Computed values

| compound | space group | case | functional | remark | result |
|---|---|---|---|---|---|
| silicon pyrophosphate | No. 176 | -1% biaxial strain parallel to (0001) | DFT-LDA | - | reciprocal of the direction-averaged inverse hole effective mass 1.808 m₀ |
| RbLiTa2O6 | No. 225 | - | AM05 | doubtful | reciprocal of the direction-averaged inverse hole effective mass 1.486 m₀ |
| MgCdZn2O4 | Amm2 | +1.6% uniaxial strain along [010] | r²SCAN | - | reciprocal of the direction-averaged inverse hole effective mass 0.668 m₀ |
| bromine trifluoride | No. 36 | ε_[001] = +1%, uniaxial | r²SCAN+D3(BJ) | - | reciprocal of the direction-averaged inverse hole effective mass 1.823 m₀; strain energy 0.072 meV/atom; uniaxial stress σ (positive in tension) 0.249 GPa |
| anatase-type ZrO2 | I41/amd | - | DFT-LDA | doubtful | reciprocal of the direction-averaged inverse hole effective mass 1.177 m₀ |
| cesium bismuth molybdate | No. 164 | - | WC | doubtful | reciprocal of the direction-averaged inverse hole effective mass 2.008 m₀ |
| ZnSn2GeO4 | Cm | - | GGA-PBEsol | doubtful | reciprocal of the direction-averaged inverse hole effective mass 1.377 m₀ |
| PbFCl-type BaFI | - | - | PBE+D3 | doubtful | reciprocal of the direction-averaged inverse hole effective mass 0.888 m₀ |
| GeSiO4 | Cmmm | -1% biaxial strain in the (001) plane | DFT-LDA | - | reciprocal of the direction-averaged inverse hole effective mass 1.219 m₀; strain energy 2.653 meV/atom; average in-plane normal stress (+ tensile, − compressive) -5.093 GPa |
| Al8As7P | No. 25 | - | MS2 | - | reciprocal of the direction-averaged inverse hole effective mass 0.294 m₀ |
| ScInN2 | P4/mmm | - | DFT-LDA | doubtful | reciprocal of the direction-averaged inverse hole effective mass 0.531 m₀ |
| CsRbZrCl6 | No. 216 | ε_[110] = +0.8%, uniaxial | GGA-PBE | doubtful | reciprocal of the direction-averaged inverse hole effective mass 2.187 m₀ |
| Ge2InSbTe5 | No. 8 | - | GGA-PBE | doubtful: the gap is so narrow that the bands may be inverted | reciprocal of the direction-averaged inverse hole effective mass 0.487 m₀ |
| CuTaO3 | R-3c | - | mBJ | doubtful | reciprocal of the direction-averaged inverse hole effective mass 2.255 m₀ |
| CaCdC2O6 | No. 148 | - | GGA-PBEsol | - | reciprocal of the direction-averaged inverse hole effective mass 1.944 m₀ |
| BaSrMg4Bi4 | No. 164 | ε = +2.4% along [1-100], all other strain components zero | GGA-PBEsol | doubtful: the gap is so narrow that the bands may be inverted | reciprocal of the direction-averaged inverse hole effective mass 0.064 m₀ |
| WSeS | P-3m1 | +1.2% uniaxial strain along [1-100] | PBE+D3(BJ) | - | reciprocal of the direction-averaged inverse hole effective mass 0.705 m₀; strain energy 1.713 meV/atom; uniaxial stress σ (positive in tension) 2.523 GPa |
| Te2V2O9 | No. 43 | +3% biaxial (001) strain at constant perpendicular cell length | GGA-PBEsol | doubtful | reciprocal of the direction-averaged inverse hole effective mass 2.744 m₀ |
| InGaO3 | R3c | - | PW91 | - | reciprocal of the direction-averaged inverse hole effective mass 1.528 m₀ |
| VCoSi | No. 216 | - | revPBE | - | reciprocal of the direction-averaged inverse hole effective mass 0.705 m₀ |
| Si2COS | No. 9 | - | WC | - | reciprocal of the direction-averaged inverse hole effective mass 1.324 m₀ |
| BaSrTi2O6 | P4mm | -1.5% biaxial strain in the (001) plane | GGA-PBEsol | doubtful | reciprocal of the direction-averaged inverse hole effective mass 1.214 m₀ |
| Ga3AlP3As | No. 8 | +1.5% biaxial strain parallel to (001) | GGA-PBE | - | reciprocal of the direction-averaged inverse hole effective mass 0.194 m₀; strain energy 4.054 meV/atom; average in-plane normal stress (+ tensile, − compressive) 2.074 GPa |
| TiGeN2O | No. 8 | applied [001]–[010] shear of +4.5% | GGA-PBEsol | - | reciprocal of the direction-averaged inverse hole effective mass 1.581 m₀; strain energy 2.316 meV/atom; shear stress τ 1.173 GPa |